At the RPBE//r2SCAN+rVV10 level, the ligand transfer F* + SiCl4 → Cl* + SiFCl3, which hands Cl to a top Ga atom (originally bonded to 5 F) on amorphous-state GaF3 (in-plane supercell area: 1.39 nm2) (remark: not checked against measurements; one site of one small amorphous model) shows a binding energy of the reactant on the surface before reaction (negative if bound) of 0.30 eV, an energy of the separated products relative to the separated reactants of -0.79 eV, a ΔE_rxn (separated reactants → adsorbed products, before desorption) of -0.60 eV and an energy to desorb the gaseous product of -0.19 eV.